| Formula | Symmetry | Theory | States at the Fermi level per eV per atom of its element (Ce 5d) | States at the Fermi level per eV per atom of its element (Ce 4f) | States at the Fermi level per eV per atom of its element (Cr 3d) | States at the Fermi level per eV per atom of its element (O 2p) | States at the Fermi level per eV per atom of its element (Se 4p) |
|---|---|---|---|---|---|---|---|
| monoclinic CrCeOSe₂ | C2/m | DFT-r2SCAN | 0.025 | 1.96 | 0.13 | 0.005 | 0.039 |